First-principles data

DFT (r2SCAN) predicts that tetragonal UIrGa₅ (P4/mmm) has a plasma frequency of 1.48 eV, a rms Fermi velocity of 3.11 ×10⁵ m/s, a resistivity times mean free path of 76.4 ×10⁻¹⁶ Ω m², a lowest plasma frequency of 1.03 eV, a highest plasma frequency of 1.66 eV and a resistivity times mean free path along best axis of 63.9 ×10⁻¹⁶ Ω m². DFT (r2SCAN) gives monoclinic ordered Hf₀.₅Zr₀.₅Au₃ (C2/m) a plasma frequency of 5.18 eV, a rms Fermi velocity of 6.30 ×10⁵ m/s, a resistivity times mean free path of 12.1 ×10⁻¹⁶ Ω m², a lowest plasma frequency of 4.43 eV, a highest plasma frequency of 5.60 eV and a resistivity times mean free path along best axis of 10.3 ×10⁻¹⁶ Ω m².